DFT results

Formula	Space group	System	Functional	Result
RhSi	Pnma, orthorhombic	free-standing [010] nanowire (d = 0.58 nm), 6-atom Rh3Si3 repeat unit	DFT (r2SCAN)	proportion of bulk bonds up to 2.89 Å long missing from the unrelaxed as-cut structure 42 %; fraction of atoms with CN < CN_bulk in the ideal bulk-truncated structure 100 %
Ta	Im-3m, cubic	free-standing [110] nanowire (d = 0.44 nm), 4 atoms/cell	DFT (r2SCAN)	proportion of bulk bonds up to 3.44 Å long missing from the unrelaxed as-cut structure 64 %; fraction of atoms with CN < CN_bulk in the ideal bulk-truncated structure 100 %
Mo	Im-3m	free-standing 0.94 nm diameter [111] nanowire, 12 atoms per repeat	DFT (r2SCAN)	proportion of bulk bonds up to 3.28 Å long missing from the unrelaxed as-cut structure 29 %; fraction of atoms with CN < CN_bulk in the ideal bulk-truncated structure 75 %
Al3Ti	I4/mmm, tetragonal	free-standing [100] nanowire (d = 0.79 nm), D022 structure, 12 atoms per repeat, as Al9Ti3	DFT (r2SCAN)	proportion of bulk bonds up to 3.24 Å long missing from the unrelaxed as-cut structure 36 %; fraction of atoms with CN < CN_bulk in the ideal bulk-truncated structure 100 %